Simulation summary

BiInCuAu3 (space group P3m1, no. 156), lattice fixed to that of Ni3CuInBi by r²SCAN -> electronic density of states near the Fermi level (within about 0.2 eV) 0.250 states/eV per atom